{"formula": "ZrTi2Co2Si3", "sg": "Cmcm, orthorhombic", "xc": "DFT (LDA)", "remark": "doubtful: it includes the strain energy of another functional's geometry", "mixing energy relative to Zr3Co2Si3 and Ti3Co2Si3 in the Cmcm structure [meV per atom]": 6.098}